Computed values

Within PBEsol, RbKS [P4_2/mmc] is found to have an effective mass of electrons of 0.34 m₀. Pt2CuAl [P4/mmm] was studied in r2SCAN, where its density of states N(E) averaged over approximately E_F ± 0.4 eV equals 0.200 states/eV per atom. Within rev-vdW-DF2, L1₁-ordered PtCu (under 9 GPa pressure) is found to have an atomic volume of 13 Å^3/atom. Y2HfInN [P4/mmm] was studied in r2SCAN, where its lattice parameter along the a axis equals 4.845 Å, its cell parameter along the c axis equals 4.409 Å, its ρ_calc equals 7.784 g/cm3 and its mean distance to the closest neighbouring atom equals 2.506 Å. In6P2AsSb3 [P3m1] was studied in MS1, where its atomic volume equals 31 Å^3/atom. TiMo7 [Cmmm] was studied in r²SCAN+D3(BJ)-ATM, where its atomic volume equals 15 Å^3/atom. Sc2ZnSi2 [P4/mbm] was studied in r2SCAN, where its heat of formation equals -0.7 eV per atom. chalcopyrite copper gallium telluride [I-42d] (+2% axial strain in the [100] direction) was studied in r2SCAN, where its frequency of the lowest Γ-point optical mode (negative values denote imaginary frequencies) equals 59.67 cm^-1.